At the DFT (r2SCAN) level, Ba5Al5Pb [P-6m2] shows a V_zz(Pb) of 8.10 ×10²¹ V/m² and a Pb-site field-gradient asymmetry parameter of 0.00.

According to hybrid DFT (HSE06), C17H18BrO2P [P-1] has a calculated minimum direct band gap of 4.86 eV and a calculated band gap in the presence of spin-orbit coupling of 4.73 eV.

According to r2SCAN+rVV10, C21H14F2O2 [P-1] has a calculated band gap E_g of 2.4 eV.

According to DFT (r2SCAN), Pd5GeSb [P4/mmm] has an electron occupation of the 4d subshell per palladium atom of 9.3, a band center ε_4d − E_F of occupied Pd states of -3.28 eV, an electron occupation of the 4s subshell per germanium atom of 1.4, a band center ε_4s − E_F of occupied Ge states of -9.82 eV, an electron occupation of the 4p subshell per germanium atom of 2.8 and a band center ε_4p − E_F of occupied Ge states of -4.22 eV.